DFT results

- the insertion of AlH into H3CH2Si-NHSiH3: CCSD(T) at the basis limit binding energy of the complex 43.74 kJ/mol, insertion barrier 43.61 kJ/mol, reaction energy -154.18 kJ/mol
- Ru (10-14) grain boundary (structure 2) with O at interstitial site 2: r2SCAN meta-GGA segregation energy per defect -2.35 eV, boundary energy 0.55 J/m², excess volume 0.398 Å, specific resistance 0.58 fΩ m²
- Si migration along O-Si⁴⁺-O at the Si(001)/SiO₂ interface under +0.7% strain (model A, around site 8, Si-O-Si angles 134° and 125°): HSE06 (VASP, on relaxed structures, arrangements: 3, test path: True) migration barrier 0.62 eV
- O2 on Nb(110), with oxygen at 1/2 ML: BEEF-vdW (VASP) O2 dissociation barrier 0.00 eV, O2 dissociative adsorption energy -7.85 eV, work function before O2 arrives 5.15 eV
- P replacing Si in atomic layer 5 of the interface between amorphous Ti₀.₅₀(Si,Ge)0.50 and Si₀.₅Ge₀.₅ (site 3, coordinated to 4 Si, wide sample 4): r²SCAN (our DFT code, on VASP's structure) segregation energy from the bulk -0.48 eV, shift of the electron barrier -0.323 eV
- C-doped Rh Σ11(113) GB (interstitial site 1): r2SCAN meta-GGA segregation energy per defect -0.0900 eV, boundary energy 0.38 J/m², excess volume 0.526 Å, specific resistance 0.424 fΩ m²
- As hopping along Si¹⁺-Si²⁺-O at a Si(110)/SiO2 interface, model C (entry 38: Si-Si 2.36 Å, Si-O-Si 139°) at -1.2% strain: HSE06 (VASP, on relaxed structures, force limit: 0.015, spin orbit: False) energy change in the hop 0.580 eV
- Σ7 (123) CSL boundary in rhodium with solute O in interstitial void 2: HSE06 (our DFT code, on a learned potential's structure, coarse mesh) segregation energy per defect -0.47 eV
- Σ13(510) CSL boundary in Cu containing a substitutional S impurity on the crowded site and a vacancy on the spacious site: r²SCAN (our DFT code, on a learned potential's structure, cutoff ev: 500, lead ang: 26, mesh ang: 28, transmission mesh ang: 130) specific resistance 0.525 fΩ m²
- Bi migration along Si³⁺–O–Si⁴⁺ in model C of the Si(110)/SiO₂ interface (across site 5, Si–O–Si bond angle 132°): HSE06 (CP2K, on relaxed structures, arrangements: 3) energy change in the hop 0.06 eV
- Si migration along the Si⁰–Ge–O path, with Ge substituting for Si³⁺, at the Si(001)/SiO₂ interface (model A, entry 1, Si–Si distance 2.39 Å, Si–O–Si angle 118°): HSE06 (CP2K, on relaxed structures, arrangements: 3, force limit: 0.02, spin orbit: False, test path: True) migration barrier 1.21 eV
- Cu Σ5(310) grain boundary: PET-MAD (a learned potential) boundary energy 0.946 J/m², excess volume 0.297 Å
- O₂ on 1 ML Pd/Pt(111) (clean surface): r²SCAN (VASP, free layers: 2, k points: 12, layers: 4) O2 dissociation barrier 0.00 eV, O2 dissociative adsorption energy -2.62 eV, work function before O2 arrives 5.12 eV
- Cu Σ11(113) GB (3× supercell) with O substituted at its most open site and a vacancy at its most compressed site: r2SCAN meta-GGA excess volume 0.708 Å, specific resistance 0.558 fΩ m²
- (10-15) grain boundary in ruthenium doped interstitially with sulfur at position 1: PET-MAD (a learned potential, grain ang: 18, relaxed ang: 13) segregation energy per defect -1.29 eV, boundary energy 1.03 J/m², excess volume 0.462 Å
- Mo Σ3(111) grain boundary: LDA (SIESTA, on a learned potential's structure, basis: double-ζ polarised, mesh ang: 28, reach ang: 10, transmission mesh ang: 130) specific resistance 0.726 fΩ m²
- (11-24) grain boundary in ruthenium doped interstitially with carbon at position 2: HSE06 (our DFT code, on a learned potential's structure, coarse mesh) segregation energy per defect -1.32 eV
- oxygen on the W(110)-supported Mo monolayer following 3 L O₂ exposure at 300 K: r²SCAN (VASP) adsorption energy of the last O atoms -4.48 eV, mean O adsorption energy -4.37 eV
- Sn_Si at the a-Ti₀.₅₀Si₀.₅₀/Si contact (plane 3, site 1, 4 Si neighbours, sample 11): r2SCAN meta-GGA volume added by the dopant 7.40 Å³, energy left once the dopant is taken out -6e-05 eV, volume change left once the dopant is taken out, in size 0.084 Å³
- Mo Σ9(114) GB with interstitial S (site 1), interstitial O (site 3) and substitutional S (small-volume site): r²SCAN (CP2K, on a learned potential's structure, mesh ang: 28, transmission mesh ang: 130) specific resistance 1.927 fΩ m²
- second configuration of the Mo Σ19(116) GB with interstitial S at site 2: r²SCAN (our DFT code, on a learned potential's structure) specific resistance 1.164 fΩ m²
- Σ5(310) GB in Mo with O substituted at the expanded site (2× supercell): r2SCAN meta-GGA segregation energy per defect -1.18 eV, excess volume 0.485 Å
- Si-site Se at the junction of amorphous Ti₀.₃₃(Si,Ge)0.67 with Si₀.₅Ge₀.₅ (sample no. 4, layer 4, site no. 1, local environment: 1 Ge, 3 Si): r²SCAN (VASP, unrelaxed, k points: 4) segregation energy from the bulk -0.44 eV, shift of the electron barrier -0.452 eV
- Σ3(112) boundary in iridium containing an interstitial chlorine impurity at site 1: r²SCAN (CP2K, on a learned potential's structure, mesh ang: 28, transmission mesh ang: 130) specific resistance 0.938 fΩ m²
- Ir Σ17(223) GB with H_i (site 2) + C_i (site 3) + N_Ir (loose site) + P_Ir (tight site): r²SCAN (VASP, on a learned potential's structure, cutoff ev: 450, mesh ang: 32) segregation energy per defect -1.09 eV
- a Σ3(112) grain boundary in W with H in hole 1 and H in hole 3: LDA (CP2K, on a learned potential's structure) specific resistance 1.131 fΩ m²
- a (11-24) grain boundary in Ru, second form: r2SCAN meta-GGA boundary energy 2.08 J/m², excess volume 0.269 Å, specific resistance 0.73 fΩ m²
- Pt hopping along Si³⁺-O-Si³⁺ at a Si(110)/SiO2 interface, model B (across 28: Si-O-Si 139°) at +0.5% strain: PET-MAD (a learned potential) formation energy relative to the atom in crystalline Si 3.61 eV
- Sb for Ge in plane 4 (site 3, with 1 Ge and 3 Si as neighbours) at a contact of amorphous Ti0.50(Si,Ge)0.50 on Si0.5Ge0.5, sample 6: r²SCAN (VASP, relaxed) segregation energy from the bulk -0.49 eV, shift of the electron barrier -0.607 eV, volume added by the dopant 7.87 Å³
- formation of H₃Si–SiHF–NH₂ from SiHF and H₃Si–NH₂ by insertion: ωB97M-V (PySCF, def2-TZVPD) binding energy of the complex 77.97 kJ/mol
- oxygen adsorbed on Th(111) with a subsurface Ce layer: the mean of r²SCAN and BEEF-vdW O adsorption energy at 1/4 ML -5.35 eV, upright O vibration at 1/4 ML 353 cm⁻¹
- B for Ge in the film (site 3, with 4 Ti and 3 Si as neighbours) at a contact of amorphous Ti0.50(Si,Ge)0.50 on Si0.5Ge0.5, wide sample 3: HSE06 with spin–orbit coupling segregation energy from the bulk -1.22 eV, shift of the electron barrier -0.062 eV